Calculated properties

[PBEsol] Al4PAs2Sb in Amm2, at the lattice parameters of Ga4PAs2Sb: mean distance to the closest neighbouring atom = 2.435 Å, mean distance between the aluminum site and the 4 closest atoms = 2.482 Å
[PBEsol] ReW2O9 in P-3m1, under biaxial strain of +2.4% in the (0001) plane, other dimensions fixed: mean distance to the closest neighbouring atom = 1.915 Å, min. O–1NN distance = 1.908 Å, largest O–ligand distance in the first coordination shell = 1.950 Å
[r2SCAN] SnRh2Ir in I4/mmm, uniaxially strained by +3.6% along [001], zero transverse strain: mean distance to the closest neighbouring atom = 2.819 Å, min. Rh–1NN distance = 2.819 Å, largest Rh–ligand distance in the first coordination shell = 2.819 Å
[PBEsol] Hf2VSe6, sheet, +1.2% biaxial strain in its plane: mean distance to the closest neighbouring atom = 2.578 Å, thickness t measured between outermost atomic centres = 3.193 Å, min. Hf–1NN distance = 2.619 Å, largest Hf–ligand distance in the first coordination shell = 2.686 Å
[r2SCAN] ZrSiO4 in P4/nbm, +1.5% [100]/[001] shear strain: mean distance to the closest neighbouring atom = 1.750 Å, min. Si–1NN distance = 1.659 Å, largest Si–ligand distance in the first coordination shell = 1.663 Å
[PBE+D3(BJ)] LiAgAu2Cl8 in P-1 (remark: doubtful): mean distance to the closest neighbouring atom = 2.373 Å
[PBEsol] WTe2, freestanding sheet: mean distance to the closest neighbouring atom = 2.708 Å, thickness t measured between outermost atomic centres = 3.622 Å, lattice parameter along the a axis = 3.488 Å, mean distance between the tungsten site and the 6 closest atoms = 2.708 Å
[PBEsol] NbHf2N3 in Immm, at the lattice parameters of Ti2NbN3: mean distance to the closest neighbouring atom = 2.123 Å, mean distance between the hafnium site and the 6 closest atoms = 2.127 Å
[PBEsol] InNa3 in Fm-3m, at the lattice parameters of Na3Hg: mean distance to the closest neighbouring atom = 3.285 Å, mean distance between the indium site and the 8 closest atoms = 3.285 Å
[r2SCAN] stumpflite (PtSb), under biaxial strain of +2% in the (0001) plane, other dimensions fixed: mean distance to the closest neighbouring atom = 2.793 Å, min. Sb–1NN distance = 2.821 Å, largest Sb–ligand distance in the first coordination shell = 2.821 Å
[PBEsol] Na4BrCl3 in Pm-3m, +4.5% biaxial strain in the (001) plane, other dimensions held: mean distance to the closest neighbouring atom = 2.841 Å, min. Br–1NN distance = 2.841 Å, largest Br–ligand distance in the first coordination shell = 2.969 Å
[PBEsol] VS2, freestanding sheet, under an in-plane biaxial strain of -1.2%: mean distance to the closest neighbouring atom = 2.324 Å, thickness t measured between outermost atomic centres = 2.979 Å, min. V–1NN distance = 2.324 Å, largest V–ligand distance in the first coordination shell = 2.324 Å